| Formula | Symmetry | Method | Width of the hyperbolic range of photon energy [eV] | Chroma C* | Lightness L* | Redness a* | Yellowness b* | Least plasma energy over polarisations [eV] |
|---|---|---|---|---|---|---|---|---|
| ScGaAl2 | P4/mmm | r2SCAN meta-GGA | 0.00 | 3 | 84 | -3 | -2 | 5.95 |
| BaIrIn2 | Cmcm | r2SCAN+rVV10 | 0.00 | 5 | 75 | 3 | 4 | 2.59 |
| CsTh2Se6 | Immm | r2SCAN+rVV10 | 1.80 | 12 | 61 | 3 | 11 | 0.07 |
| Ca2Co3NiB4 | C222 | r2SCAN meta-GGA | 0.00 | 10 | 71 | 2 | 9 | 3.38 |
| PtGe2 | Pnnm | r2SCAN meta-GGA | 0.12 | 6 | 72 | 0.00 | -6 | 3.83 |
| cubic Laves phase CaPd2 | - | r2SCAN meta-GGA | 0.00 | 9 | 80 | 1 | 9 | 3.81 |
| CaNi4B | P6/mmm | r2SCAN meta-GGA | 0.00 | 3 | 80 | 1 | 2 | 3.12 |
| NaNi2As2 | I4/mmm | r2SCAN meta-GGA | 0.00 | 2 | 74 | -1 | 2 | 4.88 |